| Crystal | Space group | Theory | Result |
|---|---|---|---|
| tetragonal LiCu3Cl4 | I-42m, #121 | PET-OMAD-S (machine-learned potential) | C44 13.75 GPa; maximum zone-centre vibrational frequency of the computational cell 337.0 1/cm; isotropic Poisson ratio (VRH) 0.407; longitudinal wave velocity of the polycrystalline aggregate 3.994 km/s; aggregate shear-wave velocity VS 1.580 km/s; Debye temperature ΘD from the average sound velocity 200.3 K |
| tetragonal PtNi8 | I4/mmm, #139 | MEAM (force field) | C44 131.6 GPa; isotropic Poisson ratio (VRH) 0.310; longitudinal wave velocity of the polycrystalline aggregate 5.348 km/s; aggregate shear-wave velocity VS 2.807 km/s; Debye temperature ΘD from the average sound velocity 415.4 K |
| Sc6IrSb2 | P-62m | PET-OMAD-S (machine-learned potential) | C44 60.39 GPa; isotropic Poisson ratio (VRH) 0.289; longitudinal wave velocity of the polycrystalline aggregate 4.660 km/s; aggregate shear-wave velocity VS 2.538 km/s; Debye temperature ΘD from the average sound velocity 302.8 K |
| tetragonal Hf2CrN3 | I4/mmm, #139 | PET-OMat-S (machine-learned potential) | C44 96.11 GPa; isotropic Poisson ratio (VRH) 0.268; longitudinal wave velocity of the polycrystalline aggregate 6.010 km/s; aggregate shear-wave velocity VS 3.384 km/s; Debye temperature ΘD from the average sound velocity 504.6 K |